Simulation summary

Crystal  System  Functional  Nearest Cu neighbour distance from the Ni solute [Å]  Ni solute charge from Bader analysis [e]  Ni solute Voronoi volume [Å^3]
Ni at the fcc Cu Σ19(331)[1-10] symmetric tilt grain boundary  solute at its minimum-energy site, area per solute 1.11 nm²  r2SCAN  2.43  -0.09  10.9